clean Cu(111) surface, (cyclopentadienyl)tris(dimethylamido)hafnium adsorbed on a full inhibitor layer of methanesulfonic acid (bound by MeSO3H → CH3SO3* + ½ H2; 5.4 per nm²), less one molecule per cell,, 1.48 nm² surface unit cell by r2SCAN+rVV10 (remark: the reference layer relaxed to a lower form) => shortest H–O distance between the molecule and an inhibitor (H in the molecule, O in the inhibitor) 2.33 Å, precursor Hf height relative to the top of the undisturbed layer (highest heavy atom) 3.1 Å, net Bader charge of the adsorbed molecule 0.08 e
a-SiO2 with a surface OH coverage of 4.1 per nm², (cyclopentadienyl)tris(dimethylamido)hafnium adsorbed on a full inhibitor layer of butyltrihydroxysilane (bound by Si(nBu)(OH)3 + H* → SiC4H11O2* + H2O; 2.8 per nm²), 1.45 nm² surface unit cell by r2SCAN+rVV10 (remark: one patch of a glass that a learned potential made; the slab has a lower form) => shortest H–O distance between the molecule and an inhibitor (H in the molecule, O in the inhibitor) 2.36 Å, precursor Hf height relative to the top of the undisturbed layer (highest heavy atom) 0.5 Å, net Bader charge of the adsorbed molecule 0.03 e
a-Al2O3 with a surface OH coverage of 7.2 per nm², Mo(C6H6)2 adsorbed on a full inhibitor layer of acetic acid (bound by AcOH + OH* → C2H3O2* + H2O; 5.4 per nm²), less one molecule per cell,, 1.11 nm² surface unit cell by r2SCAN+rVV10 (remark: one patch of a glass that a learned potential made; the reference layer relaxed to a lower form; the slab has a lower form) => shortest H–O distance between the molecule and an inhibitor (H in the molecule, O in the inhibitor) 2.31 Å, precursor Mo height relative to the top of the undisturbed layer (highest heavy atom) 0.2 Å, net Bader charge of the adsorbed molecule 0.05 e
a-Si3N4 with 4.3 NH2/nm² and 4.3 NH/nm², tricarbonyl(trimethylenemethane)ruthenium adsorbed on a full inhibitor layer of acetic acid (bound by AcOH + NH2* → C2H3O2* + NH3; 4.3 per nm²), 1.16 nm² surface unit cell by r2SCAN+rVV10 (remark: one patch of a glass that a learned potential made; the slab has a lower form) => shortest H–O distance between the molecule and an inhibitor (H in the molecule, O in the inhibitor) 2.38 Å, precursor Ru height relative to the top of the undisturbed layer (highest heavy atom) 1.6 Å, net Bader charge of the adsorbed molecule 0.00 e
clean Ru(0001) surface, bis(ethylcyclopentadienyl)ruthenium adsorbed on a full inhibitor layer of methanesulfonic acid (bound by MeSO3H → CH3SO3* + ½ H2; 5.7 per nm²), 1.57 nm² surface unit cell by r2SCAN+rVV10 (remark: the reference layer relaxed to a lower form) => shortest H–O distance between the molecule and an inhibitor (H in the molecule, O in the inhibitor) 2.32 Å, precursor Ru height relative to the top of the undisturbed layer (highest heavy atom) 1.8 Å, net Bader charge of the adsorbed molecule 0.04 e
clean Mo(110) surface, Mo(C6H6)2 adsorbed on a full inhibitor layer of acetic acid (bound by AcOH → C2H3O* + O* + ½ H2; 3.9 per nm²), less one molecule per cell,, 1.54 nm² surface unit cell by r2SCAN+rVV10 => shortest H–O distance between the molecule and an inhibitor (H in the molecule, O in the inhibitor) 2.28 Å, precursor Mo height relative to the top of the undisturbed layer (highest heavy atom) 2.3 Å, net Bader charge of the adsorbed molecule 0.40 e
bare W(110), tetrakis(dimethylamido)hafnium adsorbed on a full inhibitor layer of butanal (bound by butanal → C4H7O* + ½ H2; 4.0 per nm²), 1.48 nm² cell by r2SCAN+rVV10 => shortest H–O distance between the molecule and an inhibitor (H in the molecule, O in the inhibitor) 2.33 Å, precursor Hf height relative to the top of the undisturbed layer (highest heavy atom) 2.5 Å, net Bader charge of the adsorbed molecule 0.03 e